First-principles data

DFT-r2SCAN gives La6Cu2C [P21/c] an average volume of lanthanum atoms by Bader partitioning of 29.7 Å^3, an average volume of copper atoms by Bader partitioning of 30.7 Å^3 and an average volume of carbon atoms by Bader partitioning of 17.3 Å^3.

r2SCAN+rVV10 gives BaSn2Bi [Cm] an average volume of barium atoms by Bader partitioning of 27.9 Å^3, an average volume of tin atoms by Bader partitioning of 33.0 Å^3 and an average volume of bismuth atoms by Bader partitioning of 35.9 Å^3.

r2SCAN+U predicts that CaNiCoF6 [P4_2nm] has an average volume of calcium atoms by Bader partitioning of 11.5 Å^3, an average volume of nickel atoms by Bader partitioning of 9.1 Å^3, an average volume of cobalt atoms by Bader partitioning of 9.5 Å^3 and an average volume of fluorine atoms by Bader partitioning of 14.2 Å^3.

DFT-r2SCAN predicts that Li2AgGeF8 [Cmmm] has an average volume of lithium atoms by Bader partitioning of 3.2 Å^3, an average volume of silver atoms by Bader partitioning of 15.3 Å^3, an average volume of germanium atoms by Bader partitioning of 5.4 Å^3 and an average volume of fluorine atoms by Bader partitioning of 13.7 Å^3.

r2SCAN+U gives Na2V(CO3)(PO4) [P21] an average volume of sodium atoms by Bader partitioning of 8.8 Å^3, an average volume of vanadium atoms by Bader partitioning of 8.3 Å^3, an average volume of carbon atoms by Bader partitioning of 3.5 Å^3, an average volume of phosphorus atoms by Bader partitioning of 2.8 Å^3 and an average volume of oxygen atoms by Bader partitioning of 16.3 Å^3.

DFT-r2SCAN gives TiCr3Ga2C2 [P3m1] an average volume of titanium atoms by Bader partitioning of 9.6 Å^3, an average volume of chromium atoms by Bader partitioning of 9.9 Å^3, an average volume of gallium atoms by Bader partitioning of 18.9 Å^3 and an average volume of carbon atoms by Bader partitioning of 10.8 Å^3.

DFT-r2SCAN predicts that WFe4Ir [F-43m] has an average volume of tungsten atoms by Bader partitioning of 15.0 Å^3, an average volume of iron atoms by Bader partitioning of 10.3 Å^3 and an average volume of iridium atoms by Bader partitioning of 18.4 Å^3.

r2SCAN+rVV10 gives BaCa3Pt [Pmn2_1] an average volume of barium atoms by Bader partitioning of 40.8 Å^3, an average volume of calcium atoms by Bader partitioning of 31.8 Å^3 and an average volume of platinum atoms by Bader partitioning of 61.0 Å^3.

r2SCAN+rVV10 predicts that ordered AgTe0.5SeS0.5 [Cc] has an average volume of silver atoms by Bader partitioning of 20.7 Å^3, an average volume of tellurium atoms by Bader partitioning of 23.7 Å^3, an average volume of selenium atoms by Bader partitioning of 26.4 Å^3 and an average volume of sulfur atoms by Bader partitioning of 24.0 Å^3.

DFT-r2SCAN predicts that Sr2CeHfO6 [P2_1/c] has an average volume of strontium atoms by Bader partitioning of 16.8 Å^3, an average volume of cerium atoms by Bader partitioning of 15.3 Å^3, an average volume of hafnium atoms by Bader partitioning of 10.0 Å^3 and an average volume of oxygen atoms by Bader partitioning of 14.8 Å^3.

DFT-r2SCAN predicts that CaInGa3 [Pmn21] has an average volume of calcium atoms by Bader partitioning of 14.6 Å^3, an average volume of indium atoms by Bader partitioning of 27.1 Å^3 and an average volume of gallium atoms by Bader partitioning of 23.0 Å^3.

r2SCAN+U+rVV10 predicts that TlCr2Br6 [P-31m] has an average volume of thallium atoms by Bader partitioning of 32.6 Å^3, an average volume of chromium atoms by Bader partitioning of 11.1 Å^3 and an average volume of bromine atoms by Bader partitioning of 35.9 Å^3.

DFT-r2SCAN predicts that KBeTiS3 [Cmcm] has an average volume of potassium atoms by Bader partitioning of 20.5 Å^3, an average volume of beryllium atoms by Bader partitioning of 2.0 Å^3, an average volume of titanium atoms by Bader partitioning of 9.7 Å^3 and an average volume of sulfur atoms by Bader partitioning of 29.7 Å^3.

DFT-r2SCAN gives Y2Au6Zn [P-3m1] an average volume of yttrium atoms by Bader partitioning of 15.0 Å^3, an average volume of gold atoms by Bader partitioning of 23.0 Å^3 and an average volume of zinc atoms by Bader partitioning of 11.8 Å^3.

DFT-r2SCAN gives ScNiPdSn [F-43m] an average volume of scandium atoms by Bader partitioning of 10.4 Å^3, an average volume of nickel atoms by Bader partitioning of 15.7 Å^3, an average volume of palladium atoms by Bader partitioning of 19.6 Å^3 and an average volume of tin atoms by Bader partitioning of 19.6 Å^3.

r2SCAN+rVV10 predicts that AgIn3Te4 [P-4m2] has an average volume of silver atoms by Bader partitioning of 25.2 Å^3, an average volume of indium atoms by Bader partitioning of 29.8 Å^3 and an average volume of tellurium atoms by Bader partitioning of 45.4 Å^3.

DFT-r2SCAN gives AgSnSbS4 [Imma] an average volume of silver atoms by Bader partitioning of 23.4 Å^3, an average volume of tin atoms by Bader partitioning of 15.2 Å^3, an average volume of antimony atoms by Bader partitioning of 20.3 Å^3 and an average volume of sulfur atoms by Bader partitioning of 27.2 Å^3.

r2SCAN+rVV10 predicts that AcOAt [P4/nmm] has an average volume of actinium atoms by Bader partitioning of 23.8 Å^3, an average volume of oxygen atoms by Bader partitioning of 14.6 Å^3 and an average volume of astatine atoms by Bader partitioning of 50.4 Å^3.

DFT-r2SCAN predicts that V [Pmma] has an average volume of vanadium atoms by Bader partitioning of 13.4 Å^3.

DFT-r2SCAN predicts that TiNb5Rh6 [Immm] has an average volume of titanium atoms by Bader partitioning of 8.9 Å^3, an average volume of niobium atoms by Bader partitioning of 13.7 Å^3 and an average volume of rhodium atoms by Bader partitioning of 18.3 Å^3.

DFT-r2SCAN gives ordered Hf0.5Ti0.5Ni [P2_1/m] an average volume of hafnium atoms by Bader partitioning of 14.2 Å^3, an average volume of titanium atoms by Bader partitioning of 10.4 Å^3 and an average volume of nickel atoms by Bader partitioning of 17.2 Å^3.

DFT-r2SCAN predicts that YScSb [P4/nmm] has an average volume of yttrium atoms by Bader partitioning of 18.7 Å^3, an average volume of scandium atoms by Bader partitioning of 15.8 Å^3 and an average volume of antimony atoms by Bader partitioning of 41.1 Å^3.

DFT-r2SCAN predicts that Pt5AgP2 [Immm] has an average volume of platinum atoms by Bader partitioning of 17.3 Å^3, an average volume of silver atoms by Bader partitioning of 16.9 Å^3 and an average volume of phosphorus atoms by Bader partitioning of 11.7 Å^3.

DFT-r2SCAN predicts that Mg3Zn4Ga2 [C2/m] has an average volume of magnesium atoms by Bader partitioning of 6.4 Å^3, an average volume of zinc atoms by Bader partitioning of 21.4 Å^3 and an average volume of gallium atoms by Bader partitioning of 24.6 Å^3.

r2SCAN+rVV10 gives CaThCl6 [R-3] an average volume of calcium atoms by Bader partitioning of 13.2 Å^3, an average volume of thorium atoms by Bader partitioning of 20.1 Å^3 and an average volume of chlorine atoms by Bader partitioning of 33.3 Å^3.

DFT-r2SCAN predicts that Ba3BiRuIrO9 [Cc] has an average volume of barium atoms by Bader partitioning of 23.1 Å^3, an average volume of bismuth atoms by Bader partitioning of 15.8 Å^3, an average volume of ruthenium atoms by Bader partitioning of 9.7 Å^3, an average volume of iridium atoms by Bader partitioning of 11.8 Å^3 and an average volume of oxygen atoms by Bader partitioning of 13.2 Å^3.

r2SCAN+rVV10 gives KI2 [C2/m] an average volume of potassium atoms by Bader partitioning of 22.4 Å^3 and an average volume of iodine atoms by Bader partitioning of 53.0 Å^3.

r2SCAN+U gives RbMnAs2O7 [P-1] an average volume of rubidium atoms by Bader partitioning of 26.3 Å^3, an average volume of manganese atoms by Bader partitioning of 7.9 Å^3, an average volume of arsenic atoms by Bader partitioning of 7.9 Å^3 and an average volume of oxygen atoms by Bader partitioning of 16.1 Å^3.

DFT-r2SCAN gives Ti2NbMn2 [Cmcm] an average volume of titanium atoms by Bader partitioning of 11.2 Å^3, an average volume of niobium atoms by Bader partitioning of 16.3 Å^3 and an average volume of manganese atoms by Bader partitioning of 16.3 Å^3.

DFT-r2SCAN predicts that Co2FeSe4 [C2/m] has an average volume of cobalt atoms by Bader partitioning of 10.3 Å^3, an average volume of iron atoms by Bader partitioning of 11.1 Å^3 and an average volume of selenium atoms by Bader partitioning of 22.5 Å^3.

DFT-r2SCAN gives Li3Ce2ZrSe6 [C2/m] an average volume of lithium atoms by Bader partitioning of 4.1 Å^3, an average volume of cerium atoms by Bader partitioning of 21.0 Å^3, an average volume of zirconium atoms by Bader partitioning of 15.1 Å^3 and an average volume of selenium atoms by Bader partitioning of 36.2 Å^3.

r2SCAN+rVV10 gives Ag2CdGeTe3Se [Cm] an average volume of silver atoms by Bader partitioning of 24.5 Å^3, an average volume of cadmium atoms by Bader partitioning of 24.3 Å^3, an average volume of germanium atoms by Bader partitioning of 19.8 Å^3, an average volume of tellurium atoms by Bader partitioning of 38.7 Å^3 and an average volume of selenium atoms by Bader partitioning of 31.2 Å^3.